crystal & symmetry & system & functional & remark & electron affinity [eV] \\
\hline
PtTe & P4$_2$/mmc & (1 0 1) surface, 10.2 Å thick film & HISS & - & 4.8 \\
InBiO$_4$ & Cmmm & (0 1 0) surface, 10.6 Å thick film & DFT-r2SCAN & - & 7.2 \\
SnGe$_2$ & I$\bar{4}$m2 & (1 0 0) surface, 4.2-Å-thick slab passivated with hydrogen & DFT-r2SCAN & - & 3.6 \\
In$_2$Ga$_4$Te$_3$S$_3$ & - & isolated sheet & DFT-r2SCAN & doubtful & 4.1 \\
half-Heusler LiZnAs & F-43m & (110) surface, 4.2 Å film & DFT-r2SCAN & - & 2.4 \\
RbNaMgO$_2$ & C2/c & (0 0 1) surface, 9.3 Å thick film & HLE16 & - & 1.4 \\
lanthanum vanadate (LaVO$_4$) & I4$_1$/a & (0 0 1) surface, 14.8 Å thick film & mTASK & - & 2.9 \\
Na3ScF6 & P21/c & (001) surface, 8.1 Å film & DFT-PBEsol & - & 1.2 \\
In4S2Se3Te & - & sheet & PBEsol+D3(BJ) & doubtful & 5.4 \\
CaTi$_2$WO$_8$ & C2/m & (1 0 0) surface, 3.5 Å thick film & DFT-HSE06 & - & 4.0 \\
Y$_2$ScInN$_4$ & Pmm2 & (1 1 0) surface, 8.4 Å thick film & DFT-HSE06 & - & 2.6 \\
CsVCl6 & F-43m & (110) surface, 17.7 Å film & BEEF-vdW & - & 6.5 \\
LaTl$_5$Te$_4$ & C2/m & (1 1 0) surface, 8.9 Å thick film & DFT-PBEsol & - & 3.4 \\
Rb$_2$NiAs$_2$ & Cmcm & (1 0 0) surface, 13.5 Å thick film & DFT-HSE06 & - & 2.1 \\
Cu$_2$HgGeS$_3$Te & Cm & (0 1 0) surface, 4.0 Å thick film & HISS+SOC & - & 4.0 \\
Fr$_2$SnI$_4$ & I4/mmm & (0 0 1) surface, 9.6 Å thick film & HISS+SOC & - & 3.3 \\
In3AlAs2Sb2 & P3m1 & (11-20) surface, 4.4 Å film & HISS+SOC & - & 3.5 \\
Ba2NbN3 & C2/c & (001) surface, 13.1 Å film & r²SCAN+D3(BJ) & - & 1.5 \\
K2Ag2GeS4 & Fddd & (001) surface, 5.2 Å film & HSE12s & - & 2.2 \\
KNaCdSnS$_4$ & I$\bar{4}$ & (1 0 0) surface, 10.5 Å thick film & r²SCAN+rVV10 & - & 4.0 \\
Zr$_2$Sn$_3$S$_7$Se$_3$ & Cm & isolated sheet, number of layers: 1 & rVV10 & - & 5.5 \\
Cs2I6Th & - & (111)-cut slab, with a thickness of about 14 Å, orientation given in the ordered crystal's own axes & DFT-HSE06 & - & 2.5 \\
barite (barium sulfate) & - & (0 0 1) surface, 10.7 Å thick film & r²SCAN+D3(BJ) & - & 0.8 \\
GeSi3 & I-42d & (110) surface, 7.8 Å film, hydrogen-capped & TASK & - & 3.0 \\